Computed values

Q: What does PBEsol give for Ti2N2S in Cmc21?
A: The bulk modulus is 36 GPa.

Task: estimate the WC result for Mo substituting for W in HfWRuC in P-6m2 (1 in 8).
Answer: density of states within about 0.4 eV of the Fermi level 0.554 states/eV per atom

Q: What does HSEsol give for Be2ZnSe3 (010) in Cc, monoclinic (t_film = 11.3 Å)?
A: The electron affinity is 3.02 eV.

Task: estimate the HSE06 result for HgGeSe (11-20) in P3m1, trigonal (t_film = 9.8 Å).
Answer: computed smallest direct gap 1.375 eV

Task: estimate the r²SCAN result for Sc substituting for Hf in Hf2Ni2AlSb in Fdd2 (1 in 8).
Answer: lattice constant a 8.488 Å, lattice constant b 8.451 Å, lattice constant c 12.01 Å, mean distance from the doped site to its 10 nearest neighbours 2.848 Å and change in volume per atom 0.475 %

Q: What does PBEsol give for ScCoPt2 in P4/mmm, tetragonal?
A: The longitudinal speed of sound in a polycrystal is 4.894 km/s, the transverse speed of sound in a polycrystal is 2.675 km/s and the elastic Debye temperature is 364.0 K.

Q: What does PBEsol+D3(BJ) give for Cs2AgCl7 (010) in I4/mmm, tetragonal (t_film = 7.6 Å)?
A: The ionization energy is 6.72 eV.

Q: What does r²SCAN give for NbPd in C2/m?
A: The shortest distance between two atoms is 2.694 Å.

Task: estimate the HSE06 result for TiCuB in Cmcm, orthorhombic.
Answer: computed band gap 0.00 eV

Task: estimate the vdW-DF-cx result for BaCa3Pd2O6 in C2, monoclinic.
Answer: hole mass (harmonic mean over directions) 1.881 m_e

Q: What does r²SCAN+SOC give for a substitutional silicon impurity at the aluminum site (site 2 of 2) in Ag3CuAl2 in P3m1, trigonal (sublattice concentration 1/8)?
A: The density of states within about 0.4 eV of the Fermi level is 0.303 states/eV per atom.

Q: What does Stillinger-Weber (force field) give for Cd2ZnSeSTe in Cm, monoclinic?
A: The volume is 26.7 Å³ per atom.

Q: What does HSE06 give for a 2D sheet of Ge2SbSe3 in P21/m, monoclinic (2-layer)?
A: The computed band gap is 0.00 eV.

Task: estimate the HSE06 result for KYSiSe4 in P21, monoclinic.
Answer: computed band gap 3.25 eV

Q: What does MACE-MPA-0 (machine-learned potential) give for Mn6Fe6Co2Ni in Cm, monoclinic?
A: The volume is 10.8 Å³ per atom.

Task: estimate the r²SCAN result for RuCoNiCu2Al5 in Amm2, orthorhombic.
Answer: magnetic moment 0.05 μB per atom